Computed values

Within r²SCAN+rVV10, LaIn₂Bi (space group P4/mmm) is found to have a ΔEf of -0.63 eV/atom.
Within r2SCAN, W₂₃RuRh₄₈ (space group Pm) is found to have a ΔEf of -0.25 eV/atom.
CaNi2As2 (space group I4/mmm) was studied in r2SCAN, where its ΔEf equals -0.73 eV/atom.
Within r2SCAN, KPtAs (space group P6₃/mmc) is found to have a ΔEf of -0.52 eV/atom.
La₅Ge₄ (space group Pnma) was studied in r2SCAN, where its ΔEf equals -0.95 eV/atom.
Within r²SCAN+rVV10, C₄H₁₀N₂S (space group P2₁/c) is found to have a ΔEf of -0.15 eV/atom.
Within PBEsol, NbMnB₃ (space group Cmcm) is found to have a ΔEf of -0.68 eV/atom.
Na₃AlSe₃ (space group P2₁/c) was studied in r²SCAN+rVV10, where its ΔEf equals -1.28 eV/atom.
Sr4Zr3TiO12 (space group P-1) was studied in r2SCAN, where its ΔEf equals -3.54 eV/atom.
Within r²SCAN+rVV10, Al₂CS (space group I-42d) is found to have a ΔEf of -0.72 eV/atom.
Within r2SCAN, Y₇Al₂₄MoO₄₈ (space group C2) is found to have a ΔEf of -3.36 eV/atom.
Within r2SCAN, Ba2MgOsO6 (space group Fm-3m) is found to have a ΔEf of -2.46 eV/atom.